Calculated properties

Within r2SCAN+rVV10, the (10-11) surface of BaCu2Zn3 [P6/mmm] (remark: perhaps lowered by a distortion) is found to have a surface formation energy of 0.92 J/m^2.
Within r²SCAN, a (03-2)-oriented surface of Mn3Fe9Rh [P1] is found to have a surface formation energy of 2.37 J/m^2.
Within r2SCAN+rVV10, a (21-30)-oriented surface of cadmoselite (cadmium selenide) is found to have a surface formation energy of 0.44 J/m^2.
Within r²SCAN, a (20-1)-oriented surface of ScGa7Nb8O32 [Cm] is found to have a surface formation energy of 0.71 J/m^2.
Within r2SCAN+rVV10, a (001)-oriented surface of Cu2CdSnSeS3 [Cm] is found to have a surface formation energy of 0.46 J/m^2.
The (21-31) surface of ZrTi2O6 [P-31m] was studied in r²SCAN, where its surface formation energy equals 1.10 J/m^2.
The (0001) surface of AlSe [P63/mmc] was studied in r2SCAN+rVV10, where its surface formation energy equals 0.12 J/m^2.
A (01-11)-oriented surface of hexagonal lanthanum oxysulfide was studied in r²SCAN, where its surface formation energy equals 0.63 J/m^2.